Computed values

Si(100)-(2×1):H with one H per dimer atom, etch step (*Si)2(*SiH)SiBr + HBr(g) → (*Si)2SiBr2 + *SiH2 (HBr breaking the Si-Si dimer bond), 1.18 nm² cell by r2SCAN+rVV10 -> change in the cell's outward dipole (after the step, with any gaseous product gone, from the surface before the step) 0.03 e Å
α-quartz SiO2(0001) with 9.7 F per nm², etch step (*O)2SiF2 + HF(g) + NH3(g) → (*O)SiF3 + *OH + NH3(g) (HF breaking the Si-O back bond, with NH3 as the proton's relay), 1.44 nm² cell by r2SCAN+rVV10 (remark: the saddle covers only a later part of the step) -> change in the cell's outward dipole (at the transition state, from the surface before the step) 0.55 e Å